DFT results

monoclinic Sb₄Se₃Te₃ (C2/m), (010) surface plane, 8.3 Å thick film
functional: PBEsol
average nearest-neighbor distance ⟨d_NN⟩: 2.682 Å
vertical distance between the film's topmost and bottommost nuclei: 8.062 Å
minimum atomic pair distance r_min: 2.566 Å